DFT results

A nitrogen-for-oxygen substitution (site 1 of 3) in huntite-type TmAl₃B₄O₁₂ (1 in every 24 substituted) was studied in HSE (remark: doubtful: it includes the strain energy of another functional's geometry), where its ΔE_sub equals 4.83 eV.
A lutetium-for-strontium substitution in scheelite-type strontium tungstate (10% Lu doping) was studied in MS-PBEl, where its total spin moment ms of the cell equals 0.998 Bohr magnetons.
Within r²SCAN+D3(BJ)+SOC, a (101) slab of Rh₂PdZn₃ [P4/mmm] (slab thickness = 11.3 Å) is found to have a vacuum work function of 4.26 eV.
The (110) surface of IrPtSi [F-43m] (11.9 Å film) was studied in HISS+SOC (remark: doubtful: it includes the strain energy of another functional's geometry), where its surface energy equals 2.37 J/m².